r²SCAN+rVV10 gives Ag3CuI4 (I-42m, no. 121) an energy separation between the two highest valence bands of 0.00 eV.

r²SCAN+rVV10 gives Y2GeTe4 (C2/m, no. 12) a pressure coefficient of the band gap dE_g/dP of -60.0 meV/GPa, a theoretical dE_g/d ln V of 2.28 eV, a theoretical V(∂Eg^dir/∂V) of 2.60 eV and a bulk modulus of 38.0 GPa.